{"formula": "Ge3Si", "sg": "I-42d", "case": "(110) surface, 4.0 Å film, hydrogen-capped", "xc": "HSE06", "electron affinity (EA) [eV]": 2.52}
{"formula": "BeCd3S2Te2(11-20) surface", "sg": "R3m, rhombohedral", "case": "8.4-Å-thick slab", "xc": "r2SCAN", "electron affinity (EA) [eV]": 3.85}
{"formula": "CsLaTe2", "sg": "R3m", "case": "(11-20) surface, 9.3 Å film", "xc": "PBEsol+D3(BJ)", "electron affinity (EA) [eV]": 2.36}
{"formula": "Bi3Sb3S2Te7", "sg": "P1, triclinic", "case": "freestanding sheet, 1L nanosheet", "xc": "mTASK", "remark": "doubtful", "electron affinity (EA) [eV]": 3.63}
{"formula": "V2Sn3S10", "sg": "C2/m", "case": "sheet, 1 layer", "xc": "r²SCAN+D3(BJ)", "electron affinity (EA) [eV]": 6.29}
{"formula": "Sb2S2Te", "sg": "R3m", "case": "sheet, 2 layers", "xc": "r²SCAN+D3(BJ)", "remark": "doubtful", "electron affinity (EA) [eV]": 3.98}
{"formula": "Ca2CdBi2", "sg": "Cmc21", "case": "(100) surface, 9.5 Å film", "xc": "HSE03+SOC", "electron affinity (EA) [eV]": 3.55}
{"formula": "ordered Cd0.75Zn0.25Te(010) surface", "sg": "Pmc21, orthorhombic", "case": "15.6-Å-thick slab", "xc": "r2SCAN", "electron affinity (EA) [eV]": 3.82}
{"formula": "ordered CuIn0.5Al0.5SSe(100) surface", "sg": "C2, monoclinic", "case": "5.5-Å-thick slab", "xc": "r2SCAN", "electron affinity (EA) [eV]": 3.61}
{"formula": "Hf2CN4(11-20) surface", "sg": "P-3m1, trigonal", "case": "8.8-Å-thick slab", "xc": "WC", "electron affinity (EA) [eV]": 3.02}
{"formula": "ZrO2", "case": "(001) film, about 8 Å thick", "xc": "SCAN", "electron affinity (EA) [eV]": 3.17}
{"formula": "magnesium iron fluoride (MgFeF4)", "sg": "C2/c, monoclinic", "case": "(001) surface plane, 7.1-Å-thick slab", "xc": "r2SCAN", "electron affinity (EA) [eV]": 3.87}